Calculated properties

4-atom Sn cluster on bare C54-TiSi₂(001), lowest-energy structure found, unreacted with the surface by GGA-PBEsol (remark: the same calculation in r2SCAN+rVV10 missed its lab check; rests on an intact structure that is metastable against reacting with the surface; a cluster changed between flat and heaped in this method; the thin slab distorts; the surface is metastable, as it has a lower form) -> single-atom removal energy, referenced to an isolated adatom on the surface -0.01 eV
a 4-atom Al cluster on monolayer MoTe2, lowest form found, unreacted with the surface by r²SCAN+rVV10 (remark: this method missed its lab check; the program warned about an electronic state) -> single-atom removal energy, referenced to an isolated adatom on the surface 1.46 eV